Computed values

## clean molybdenum (110) surface, CF3COOH adsorbed, lateral cell area 1.12 nm², under 10 Pa of gas
transition-state theory on rev-vdW-DF2//r2SCAN+rVV10 results
remark: this method missed its lab check on desorption
log10 of the equilibrium fractional coverage by the intact molecule at 250 °C, ignoring reactions: 0.0

## bare beta-Si3N4 (0001), band of the antisymmetric deformation of CH3 bonded to N (mixed with the scissor of CH2 bonded to C and N; antisymmetric deformation of CH3 bonded to C; the higher in wavenumber of 2 such; 7 modes per cell) at the reacting site after the step Hf(NEtMe)4 → Hf(NEtMe)3* + NEtMe*, 1.5 nm² per periodic cell
DFT-PBEsol results
remark: not checked against measurements; the product may have lower forms; rough, from few k-points
IIR per cell (in-plane, x + y): 69 km/mol

## rhombohedral ZnInGaO4 [R3m, rhombohedral], potassium incorporated on the zinc sublattice
DFT-HSE06 results
remark: a lower state may be missing; a charge may not be stable; the carriers may be the host's own; a further charge may be stable; not checked against measurements
maximum stable charge state: 1 e

## bare monoclinic ZrO2(-111), surface Zr atom (bonded to 7 O, and to F of the adsorbate; 1.6 Å below the adsorbate-free surface's top heavy atom) beside reacted SiF4 (split into F3Si (on O and Zr) and F (on Zr)), coverage 0.75 per nm²
r2SCAN ΔSCF on r2SCAN+rVV10 geometries results
remark: its lab check passed, but had no case like this; its calibration, in a metal, may not carry over; other products may be lower; less sure for a transition metal in a compound
Zr 3d5/2 core-level binding energy (CLBE, from the surface's pre-adsorption vacuum level, aligned to one measured peak): 186.99 eV

## isolated C⁰–Hf⁰ atom pair, lowest state identified, spin-unrestricted SCF
scalar-relativistic r2SCAN results
⟨S²⟩ at 0.2 Å: 2.00
⟨S²⟩ at 0.25 Å: 1.00
⟨S²⟩ at 0.3 Å: 1.00
⟨S²⟩ at 0.35 Å: 1.00
⟨S²⟩ at 0.4 Å: 2.01
⟨S²⟩ at 0.45 Å: 2.01

## Ag5Pb2O6 [P-31m], r2SCAN structure
LAK + Boltzmann transport with a constant mean free path results
remark: the same calculation in r2SCAN missed its lab check
apparent carrier density 1/(e·abs(⟨RH⟩)) at 295 K: 0.694 ×10²² cm⁻³
Hall mobility per nm of mean free path at 295 K: 1.80 cm²/(V s)

## the gas-phase dissociation TeO2F → TeO2 + F
ωB97M-V//ωB97X-D3(BJ) results
remark: not checked against measurements
bond dissociation energy at 0 K: 2.58 eV

## amorphous SiO2 with 4.1 OH/nm², Ge2H6 adsorbed, in-plane cell area 1.45 nm²
r2SCAN+rVV10 results
remark: not checked against measurements; one patch of a glass that a learned potential made; the slab has a lower form
ΔE_ads for the molecularly adsorbed state (negative = stable): -0.53 eV

## W(OH)F4* → WOF4* + H* on the Si-terminated tetragonal WSi2(112) surface
harmonic transition-state theory on RPBE//rev-vdW-DF2 results
log10 kf(200 °C) in s⁻¹: 0.6
log10 kf(300 °C) in s⁻¹: 2.9
log10 kf(400 °C) in s⁻¹: 4.5

## reaction Rh(acac)(CO)2(g) → Rh(s) + 13/4 C(s) + 2 CO2(g) + 7/4 CH4(g), acac: acetylacetonate
r2SCAN+rVV10//rev-vdW-DF2 results
remark: this method missed its lab check, putting depositions too far uphill
reaction energy from total electronic energies: -2.56 eV
Gibbs free energy of reaction at 200 °C and 1 bar partial pressure of each gas: -4.16 eV
Gibbs free energy of reaction at 300 °C and 1 bar partial pressure of each gas: -4.46 eV
Gibbs free energy of reaction at 400 °C and 1 bar partial pressure of each gas: -4.75 eV

## VF7²⁻ (aq), pentagonal bipyramid, 2S+1 = 1
ωB97M-V/SMD//B3LYP-D4 with 12 explicit outer waters results
net intrinsic atomic orbital charge of the outer-sphere water molecules: -0.32 e

## zinc blende Si0.5Ge0.5, mercury incorporated on the silicon sublattice, ordered compound, not a random alloy, M_tot(q = 0) = 2 μB, M_tot(q = -1) = 1 μB
DFT-HSE06 results
remark: the spin is unsure
(0/1-) CTL above the VBM: 0.33 eV
(0/1-) CTL below the CBM: 0.76 eV

## gas-phase dissociative ionization e⁻ + RuCp(dmpd) → RuCp⁺ + dmpd + 2 e⁻, dmpd: 2,4-dimethylpentadienyl
B2GP-PLYP-D3(BJ)//ωB97X-D3(BJ) results
remark: not checked against measurements; spin-contaminated
minimum energy thermochemically required for the reaction at 0 K: 11.27 eV

## CH2CO(ads) on Ru(0001)
RPBE//rev-vdW-DF2 results
remark: the same calculation in rev-vdW-DF2 missed its lab check on binding energies
ΔG of adsorption at 200 °C and a pressure of 10 Pa, harmonic adsorbate model: 0.24 eV
ΔG of adsorption at 300 °C and a pressure of 10 Pa, harmonic adsorbate model: 0.51 eV
ΔG of adsorption at 400 °C and a pressure of 10 Pa, harmonic adsorbate model: 0.78 eV

## hydroxylated m-HfO2(-111) surface (OH coverage: 2.3 nm⁻² terminal, 2.3 nm⁻² bridging), band of the antisymmetric C-H stretch of CH3 bonded to N (the lower in wavenumber of 2 such; one mode per cell) at the reacting site after the step O-H* + SiMe2(NMe2)2 → O-SiMe2(NMe2)* + HNMe2, 1.3 nm² per periodic cell
rev-vdW-DF2 results
remark: the product may have lower forms
average length of the stretching bonds: 1.105 Å

## rutile TiO2 with 1 In for Ti and 1 interstitial Li in 8 formula units, lowest arrangement found, stress-free, space group P1, the ideal rutile cell's axes a ≤ b
DFT (LDA) results
remark: the same calculation in PBEsol on the r2SCAN+rVV10 structure missed its lab check
a-axis high-frequency permittivity ε∞: 6.33
high-frequency dielectric constant along b: 6.58
high-frequency dielectric constant along c: 7.58